According to GGA-PBE, a 2D sheet of Sn2ScBiSb2Te8 (remark: doubtful) has an ionization energy of 5.14 eV. According to GGA-PBE, the (001) surface of wolframite-type MgWO4 [P2/c] (10.0 Å film) has an ionization energy of 7.71 eV.